crystal & symmetry & method & result & observed \\
\hline
Ba6HfO8 & Fm-3m & Boltzmann equation in r²SCAN & share of the lattice thermal conductivity that is tunnelling between modes at 300 K by the Boltzmann equation in r2SCAN 20.85 %; ratio of the best direction's lattice thermal conductivity to the worst's at 300 K by the Boltzmann equation in r2SCAN 1.00; lattice thermal conductivity in r2SCAN at 300 K in the worst direction 1.84 W/(m K); mean width of the phonons, as a share of their frequency, at 300 K by the Boltzmann equation in r2SCAN 5.52 %; mean lattice thermal conductivity at 300 K by the Boltzmann equation in r2SCAN 1.84 W/(m K) & - \\
Ba$_{5}$Nb$_{4}$O$_{15}$ & P$\bar{3}$m1, #164 & Boltzmann equation in r²SCAN & share of the lattice thermal conductivity that is tunnelling between modes at 300 K by the Boltzmann equation in r2SCAN 19.65 %; ratio of the best direction's lattice thermal conductivity to the worst's at 300 K by the Boltzmann equation in r2SCAN 1.44; lattice thermal conductivity in its worst direction at 300 K by the Boltzmann equation in r2SCAN 2.04 W/(m K); mean width of the phonons, as a share of their frequency, at 300 K by the Boltzmann equation in r2SCAN 2.77 %; mean lattice thermal conductivity in r2SCAN at 300 K 2.63 W/(m K) & - \\
wurtz-stannite Li$_{2}$CdSnS$_{4}$ & - & Boltzmann equation in r²SCAN+rVV10 & share of the lattice thermal conductivity that is tunnelling between modes at 300 K by the Boltzmann equation in r2SCAN 2.05 %; ratio of the best direction's lattice thermal conductivity to the worst's at 300 K by the Boltzmann equation in r2SCAN 2.38; lattice thermal conductivity in its worst direction at 300 K by the Boltzmann equation in r2SCAN 3.13 W/(m K); mean width of the phonons, as a share of their frequency, at 300 K by the Boltzmann equation in r2SCAN 1.30 %; mean lattice thermal conductivity at 300 K by the Boltzmann equation in r2SCAN 5.31 W/(m K) & - \\
YBi(AsO$_{4}$)$_{2}$ & I$\bar{4}$m2, #119 & Boltzmann equation in r²SCAN & share of the lattice thermal conductivity that is tunnelling between modes at 300 K by the Boltzmann equation in r2SCAN 6.50 %; ratio of the best direction's lattice thermal conductivity to the worst's at 300 K by the Boltzmann equation in r2SCAN 1.49; lattice thermal conductivity in its worst direction at 300 K by the Boltzmann equation in r2SCAN 4.54 W/(m K); mean width of the phonons, as a share of their frequency, in r2SCAN at 300 K 2.0 %; mean lattice thermal conductivity at 300 K by the Boltzmann equation in r2SCAN 5.27 W/(m K) & - \\
ZrCuSiAs-type LaZnAsO & - & Boltzmann equation in r²SCAN & share of the lattice thermal conductivity that is tunnelling between modes at 300 K by the Boltzmann equation in r2SCAN 2.51 %; ratio of the best direction's lattice thermal conductivity to the worst's at 300 K by the Boltzmann equation in r2SCAN 2.45; lattice thermal conductivity in its worst direction at 300 K by the Boltzmann equation in r2SCAN 3.12 W/(m K); mean width of the phonons, as a share of their frequency, at 300 K by the Boltzmann equation in r2SCAN 1.96 %; mean lattice thermal conductivity in r2SCAN at 300 K 6.1 W/(m K) & - \\
Mg$_{3}$SnO & Pm$\bar{3}$m, #221 & Boltzmann equation in r²SCAN & share of the lattice thermal conductivity that is tunnelling between modes at 300 K by the Boltzmann equation in r2SCAN 9.42 %; mean width of the phonons, as a share of their frequency, in r2SCAN at 300 K 3.6 % & - \\
KMgAs & P4/nmm, #129 & Boltzmann equation in r²SCAN & share of the lattice thermal conductivity that is tunnelling between modes at 300 K by the Boltzmann equation in r2SCAN 1.82 %; ratio of the best direction's lattice thermal conductivity to the worst's at 300 K by the Boltzmann equation in r2SCAN 3.05; lattice thermal conductivity in r2SCAN at 300 K in the worst direction 1.90 W/(m K); mean width of the phonons, as a share of their frequency, at 300 K by the Boltzmann equation in r2SCAN 1.39 %; mean lattice thermal conductivity at 300 K by the Boltzmann equation in r2SCAN 4.49 W/(m K) & - \\
MgZnO2 & P3m1 & Boltzmann equation in r²SCAN & share of the lattice thermal conductivity that is tunnelling between modes at 300 K by the Boltzmann equation in r2SCAN 0.00 %; ratio of the best direction's lattice thermal conductivity to the worst's at 300 K by the Boltzmann equation in r2SCAN 1.42; lattice thermal conductivity in its worst direction at 300 K by the Boltzmann equation in r2SCAN 36.11 W/(m K); mean width of the phonons, as a share of their frequency, at 300 K by the Boltzmann equation in r2SCAN 0.90 %; mean lattice thermal conductivity at 300 K by the Boltzmann equation in r2SCAN 46.27 W/(m K); mean lattice thermal conductivity in r2SCAN at 300 K in grains of 20 nm 12.3 W/(m K) & - \\
Cd$_{4}$ZnSe$_{5}$ & R3m, #160 & Boltzmann equation in r²SCAN+rVV10 & share of the lattice thermal conductivity that is tunnelling between modes at 300 K by the Boltzmann equation in r2SCAN 3.33 %; ratio of the best direction's lattice thermal conductivity to the worst's at 300 K by the Boltzmann equation in r2SCAN 1.13; lattice thermal conductivity in its worst direction at 300 K by the Boltzmann equation in r2SCAN 3.73 W/(m K); mean width of the phonons, as a share of their frequency, at 300 K by the Boltzmann equation in r2SCAN 2.34 %; mean lattice thermal conductivity at 300 K by the Boltzmann equation in r2SCAN 4.06 W/(m K) & - \\
ZrAsTe & Immm, #71 & Boltzmann equation in r²SCAN & share of the lattice thermal conductivity that is tunnelling between modes at 300 K by the Boltzmann equation in r2SCAN 0.74 %; mean width of the phonons, as a share of their frequency, at 300 K by the Boltzmann equation in r2SCAN 0.67 % & - \\
In$_{2}$AlP$_{3}$ & I$\bar{4}$m2, #119 & Boltzmann equation in r²SCAN+rVV10 & share of the lattice thermal conductivity that is tunnelling between modes at 300 K by the Boltzmann equation in r2SCAN 0.24 %; ratio of the best direction's lattice thermal conductivity to the worst's at 300 K by the Boltzmann equation in r2SCAN 1.48; lattice thermal conductivity in its worst direction at 300 K by the Boltzmann equation in r2SCAN 26.10 W/(m K); mean width of the phonons, as a share of their frequency, in r2SCAN with dispersion forces at 300 K 0.5 %; mean lattice thermal conductivity at 300 K by the Boltzmann equation in r2SCAN 34.41 W/(m K) & - \\
Mg$_{2}$SnSe$_{4}$ & Pnma, #62 & Boltzmann equation in r²SCAN & share of the lattice thermal conductivity that is tunnelling between modes at 300 K by the Boltzmann equation in r2SCAN 11.73 %; ratio of the best direction's lattice thermal conductivity to the worst's at 300 K by the Boltzmann equation in r2SCAN 1.96; lattice thermal conductivity in its worst direction at 300 K by the Boltzmann equation in r2SCAN 1.22 W/(m K); mean width of the phonons, as a share of their frequency, at 300 K by the Boltzmann equation in r2SCAN 3.30 %; mean lattice thermal conductivity in r2SCAN at 300 K 1.83 W/(m K) & - \\
LiSnN & P6$_{3}$mc, #186 & Boltzmann equation in r²SCAN+rVV10 & share of the lattice thermal conductivity that is tunnelling between modes at 300 K by the Boltzmann equation in r2SCAN 1.88 %; ratio of the best direction's lattice thermal conductivity to the worst's at 300 K by the Boltzmann equation in r2SCAN 2.37; lattice thermal conductivity in its worst direction at 300 K by the Boltzmann equation in r2SCAN 4.12 W/(m K); mean width of the phonons, as a share of their frequency, at 300 K by the Boltzmann equation in r2SCAN 5.35 %; mean lattice thermal conductivity at 300 K by the Boltzmann equation in r2SCAN 7.88 W/(m K); mean lattice thermal conductivity in r2SCAN with dispersion forces at 300 K in grains of 20 nm 3.06 W/(m K) & - \\
Li$_{3}$As (lithium arsenide) & P6$_{3}$/mmc, #194 & Boltzmann equation in r²SCAN & share of the lattice thermal conductivity that is tunnelling between modes at 300 K by the Boltzmann equation in r2SCAN 10.72 %; ratio of the best direction's lattice thermal conductivity to the worst's at 300 K by the Boltzmann equation in r2SCAN 1.03; lattice thermal conductivity in its worst direction at 300 K by the Boltzmann equation in r2SCAN 3.27 W/(m K); mean width of the phonons, as a share of their frequency, at 300 K by the Boltzmann equation in r2SCAN 6.24 %; mean lattice thermal conductivity in r2SCAN at 300 K 3.32 W/(m K) & - \\
Sn$_{5}$W$_{8}$O$_{22}$ & P6$_{3}$/m, #176 & Boltzmann equation in r²SCAN & share of the lattice thermal conductivity that is tunnelling between modes at 300 K by the Boltzmann equation in r2SCAN 8.80 %; ratio of the best direction's lattice thermal conductivity to the worst's at 300 K by the Boltzmann equation in r2SCAN 1.49; lattice thermal conductivity in its worst direction at 300 K by the Boltzmann equation in r2SCAN 2.76 W/(m K); mean width of the phonons, as a share of their frequency, at 300 K by the Boltzmann equation in r2SCAN 1.62 %; mean lattice thermal conductivity in r2SCAN at 300 K 3.66 W/(m K) & - \\
Sc$_{2}$IrO$_{6}$ & P4$_{2}$/mnm, #136 & Boltzmann equation in r²SCAN & share of the lattice thermal conductivity that is tunnelling between modes at 300 K by the Boltzmann equation in r2SCAN 2.52 %; mean width of the phonons, as a share of their frequency, at 300 K by the Boltzmann equation in r2SCAN 1.64 % & - \\
perovskite cadmium hafnate & - & Boltzmann equation in r²SCAN & share of the lattice thermal conductivity that is tunnelling between modes at 300 K by the Boltzmann equation in r2SCAN 14.78 %; ratio of the best direction's lattice thermal conductivity to the worst's at 300 K by the Boltzmann equation in r2SCAN 1.05; lattice thermal conductivity in r2SCAN at 300 K in the worst direction 3.55 W/(m K); mean width of the phonons, as a share of their frequency, at 300 K by the Boltzmann equation in r2SCAN 3.24 %; mean lattice thermal conductivity at 300 K by the Boltzmann equation in r2SCAN 3.62 W/(m K) & - \\
zinc-blende gallium(III) arsenide & - & Boltzmann equation in r²SCAN & share of the lattice thermal conductivity that is tunnelling between modes at 300 K by the Boltzmann equation in r2SCAN 0.28 %; ratio of the best direction's lattice thermal conductivity to the worst's at 300 K by the Boltzmann equation in r2SCAN 1.00; lattice thermal conductivity in its worst direction at 300 K by the Boltzmann equation in r2SCAN 44.31 W/(m K); mean width of the phonons, as a share of their frequency, at 300 K by the Boltzmann equation in r2SCAN 0.47 %; mean lattice thermal conductivity in r2SCAN at 300 K 44.3 W/(m K) & thermal conductivity = 0.46 W/(cm K) (300 K) \\
Ga2GeSe & I-42d & Boltzmann equation in r²SCAN+rVV10 & share of the lattice thermal conductivity that is tunnelling between modes at 300 K by the Boltzmann equation in r2SCAN 1.74 %; ratio of the best direction's lattice thermal conductivity to the worst's at 300 K by the Boltzmann equation in r2SCAN 1.06; lattice thermal conductivity in its worst direction at 300 K by the Boltzmann equation in r2SCAN 10.25 W/(m K); mean width of the phonons, as a share of their frequency, at 300 K by the Boltzmann equation in r2SCAN 1.10 %; mean lattice thermal conductivity in r2SCAN with dispersion forces at 300 K 10.63 W/(m K) & - \\
BaNd$_{2}$ZnS$_{5}$ & I4/mcm, #140 & Boltzmann equation in r²SCAN & share of the lattice thermal conductivity that is tunnelling between modes at 300 K by the Boltzmann equation in r2SCAN 18.81 %; ratio of the lattice thermal conductivity in r2SCAN at 300 K in the best direction to that in the worst 1.04; lattice thermal conductivity in r2SCAN at 300 K in the worst direction 1.37 W/(m K); mean width of the phonons, as a share of their frequency, in r2SCAN at 300 K 3.7 %; mean lattice thermal conductivity at 300 K by the Boltzmann equation in r2SCAN 1.41 W/(m K) & - \\
CaZnSn$_{2}$As$_{4}$ & I$\bar{4}$, #82 & Boltzmann equation in r²SCAN+rVV10 & share of the lattice thermal conductivity that is tunnelling between modes at 300 K by the Boltzmann equation in r2SCAN 8.77 %; ratio of the best direction's lattice thermal conductivity to the worst's at 300 K by the Boltzmann equation in r2SCAN 1.15; lattice thermal conductivity in its worst direction at 300 K by the Boltzmann equation in r2SCAN 1.45 W/(m K); mean width of the phonons, as a share of their frequency, at 300 K by the Boltzmann equation in r2SCAN 2.67 %; mean lattice thermal conductivity in r2SCAN with dispersion forces at 300 K 1.59 W/(m K) & - \\
AgTe$_{2}$ & Pa$\bar{3}$, #205 & Boltzmann equation in r²SCAN+rVV10 & share of the lattice thermal conductivity that is tunnelling between modes at 300 K by the Boltzmann equation in r2SCAN 15.79 %; mean width of the phonons, as a share of their frequency, at 300 K by the Boltzmann equation in r2SCAN 5.77 % & - \\
InVO$_{4}$ (indium vanadate) & Cmcm, #63 & Boltzmann equation in r²SCAN & share of the lattice thermal conductivity that is tunnelling between modes at 300 K by the Boltzmann equation in r2SCAN 1.79 %; ratio of the best direction's lattice thermal conductivity to the worst's at 300 K by the Boltzmann equation in r2SCAN 1.61; lattice thermal conductivity in r2SCAN at 300 K in the worst direction 9.30 W/(m K); mean width of the phonons, as a share of their frequency, at 300 K by the Boltzmann equation in r2SCAN 1.53 %; mean lattice thermal conductivity at 300 K by the Boltzmann equation in r2SCAN 11.87 W/(m K) & - \\
Ho5Pt2Te2 & Cmce & Boltzmann equation in r²SCAN & share of the lattice thermal conductivity that is tunnelling between modes at 300 K by the Boltzmann equation in r2SCAN 18.00 %; mean width of the phonons, as a share of their frequency, in r2SCAN at 300 K 2.3 % & - \\